Simulation summary

When monoclinic ordered Ga0.125Al0.875N [Cm] is calculated with r²SCAN, the shear modulus is 129.9 GPa and the Young's modulus is 323 GPa.
We ran r²SCAN+rVV10 on orthorhombic Lu2Se2S [Immm] and found that its shear modulus is 35 GPa and its Young's modulus is 86 GPa.
When Zr3Ge2 [P4/mbm] is calculated with r²SCAN, the shear modulus is 85 GPa and the Young's modulus is 210 GPa.
When orthorhombic TaFeGe [Pnma] is calculated with r²SCAN, the shear modulus is 87 GPa and the Young's modulus is 225 GPa.